Computed values

HSE06 run on monoclinic hafnia in #14, arsenic replacing oxygen, net defect charge +5, arsenic displaced on relaxation to a quasi-interstitial position by the empty threefold oxygen site finished: 5th shortest As···O contact distance among O atoms adjacent to As or to its initial position = 3.26 Å, stretching constant k(As–O) for the 5th nearest O among atoms neighboring As or its starting site = -0.7 eV/Å², 6th shortest As···O contact distance among O atoms adjacent to As or to its initial position = 3.36 Å, stretching constant k(As–O) for the 6th nearest O among atoms neighboring As or its starting site = 0.0 eV/Å², d(As–Hf) for the 3rd closest Hf neighboring As or its starting site = 3.66 Å, k_stretch(As–Hf) for the 3rd closest Hf to As among those adjacent to it or to its initial site = 1.3 eV/Å²